DFT results

Task: estimate the PBEsol on HSE06 geometries result for a Ru interstitial in α-Al2O3 (space group R-3c) (charge -1, spin 1/2, about C1 symmetry, nucleus: Ru with 4 O at 2.01 to 2.52 Å and 3 Al at 2.19 to 2.28 Å, part of the defect and with the most spin) (remark: not checked against measurements; this charge is never the stable one).
Answer: e²Qq/h for ¹⁰¹Ru -117 MHz